First-principles data

* amorphous SiO2 with 4.1 OH per nm², isopropoxodimethylaluminium adsorbed on a full inhibitor layer of bis(dimethylamino)dimethylsilane (bound by SiMe2(NMe2)2 + H* → SiC4H12N* + C2H7N; 2.1 per nm²), less one molecule per cell,, 1.45 nm² cell: transition-state theory on r2SCAN+rVV10 (remark: not checked against measurements; one patch of a glass that a learned potential made; the reference layer relaxed to a lower form; the slab has a lower form; with estimated vibrations) Arrhenius activation energy of molecular desorption (250 °C) 1.56 eV, log10 of the prefactor of molecular desorption in s⁻¹ (250 °C) 19.2, log10 of the rate constant of molecular desorption in s⁻¹ (150 °C) 0.6, log10 of the rate constant of molecular desorption in s⁻¹ (250 °C) 4.2, log10 of the rate constant of molecular desorption in s⁻¹ (350 °C) 6.6